Computed values

compound & case & functional & remark & shortest bond from adsorbate N to surface Ru [Å] & largest Δr(N–N) upon adsorption [Å] & largest N-O bond length change, adsorbed minus free molecule [Å] \\
\hline
N$_{2}$O adsorbed on Ru(0001)-(2×2)-O with 0.25 ML O in hcp hollows & intact molecule, surface coverage 0.99 nm^-2 & r2SCAN+rVV10 & at best metastable, as a reacted form is lower in r2SCAN+rVV10 & 2.04 & 0.003 & -0.001 \\